Simulation summary

## methylated amorphous SiO2 with 2.8 Si-CH3/nm² and 1.4 OH/nm² (model of SiOCH), dimethylbis(methylcyclopentadienyl)hafnium adsorbed, 1.45 nm² slab cell, gas phase at 10 Pa
transition-state theory on optB88-vdW//r2SCAN+rVV10 results
remark: not checked against measurements; one patch of a glass that a learned potential made; the slab may have a lower form
log10 of the equilibrium fractional coverage by the intact molecule, ignoring reactions (250 °C): -4.9

## diamond-structure Ge (Fd-3m) in which In replaces 1.85% of the atoms (N_In = 8.1×10²⁰ cm⁻³), periodically repeated neutral dopants, lattice constants fixed at the undoped r2SCAN values, no SOC, L-point conduction band edge
r²SCAN results
remark: not checked against measurements
Fermi level below the valence band edge (undoped host with as many holes in jellium): 0.363 eV

## hafnium zirconate (space group Pc, #7), La(Hf), polar orthorhombic phase, Hf and Zr in alternate (001) planes, charge +2, spin 3/2, about C1 symmetry, nucleus: O with 1 O at 2.08 Å, 1 Hf at 2.11 Å, 1 Zr at 2.11 Å and 1 La at 2.32 Å, 5.2 Å from the atom with the most spin
r2SCAN on HSE06 geometries results
remark: a lower, rearranged state exists; the defect's images may have set the spin's place; in a test radical the isotropic part was over 25% off the all-electron value
isotropic ¹⁷O hyperfine coupling a: -27.4 MHz
axial ¹⁷O hyperfine coupling b (A∥ = a + 2b): -26.8 MHz

## SiH2F2(a) → SiH2F(a) + F(a) on the Ir(111) facet
optB88-vdW//rev-vdW-DF2 results
remark: the same calculation in rev-vdW-DF2 missed its lab check; it probably has a faster way to split; only an estimate, as no saddle converged; a reactant or product has no intact minimum
energy of the transition state relative to the gas-phase reactant: -0.19 eV